1. Ga8TaNb7O32 (Cm): r2SCANh magnetic moment 0.00 μB/atom
2. Sc5Te3 (P6_3/mcm): r2SCAN+rVV10 formation energy -0.95 eV/atom
3. Bi3Te2Se (P-3m1): r2SCAN+rVV10 density 7.95 g/cm³, energy above competing phases 2 meV/atom, cohesive energy 2.82 eV/atom, states at Fermi level 0.04 per eV per atom
4. Li2MgZrO4 (Imm2): r2SCAN+rVV10 depth of the self-trapped hole's level 2.20 eV, hole self-trapping energy 0.77 eV
5. Hf5N2 (C2/c): DFT (r2SCAN) surface energy of the lowest termination of the easiest face at the N-rich limit 1.99 J/m², work function of the lowest termination of the easiest face at the N-rich limit 4.09 eV
6. D03 Fe3Co, S interstitial (S_i): DFT (r2SCAN) (remark: sensitive to the k-mesh) binding energy of one added S atom -2.82 eV
7. Sc4ZrV23Ge24 (110) (C2): DFT (r2SCAN) surface energy 1.77 J/m2
8. CdAl4P4Se (30-2) (Cm): r2SCAN+rVV10 semilocal ionisation energy 5.98 eV, semilocal electron affinity 3.88 eV
9. Y2NiIn8 (P4/mmm), (113) surface: RPBE adsorption energy of N by RPBE -0.34 eV
10. MgZn7Se8 (F-43m), substitutional C impurity at the Zn site (C_Zn): the study of a defect in HSE06 (with r2SCAN's lattice and size correction) defect's donor level by HSE06, below the conduction-band bottom 0.76 eV, defect's acceptor level by HSE06, above the valence-band top 1.91 eV, defect's deepest level by HSE06, from the nearer band edge 0.76 eV
11. Sr2Ag2NiO2Se2 (I4/mmm): r2SCAN+rVV10 volume 17.8 Å³/atom
12. Y2Bi2O (C2/m): r2SCAN+rVV10 (remark: another defect is cheaper) energy of the cheapest swap of two unlike atoms 3.35 eV
13. HfGeO4 (I4_1/amd): hybrid DFT (HSE06) magnetic moment 0.00 μB/atom
14. Al5Ge (Cmmm): DFT-PBEsol formation energy 0.05 eV/atom
15. Zn4Se3S (P-43m): an optimally tuned hybrid (PBE-based) tuned share of exact exchange at short range 33.5 %, spread of the Wannier function that it's tuned on 3.19 Å²
16. CaYO2(O2) (Cm): HSE06, on the structure from r2SCAN electronic permittivity 3.20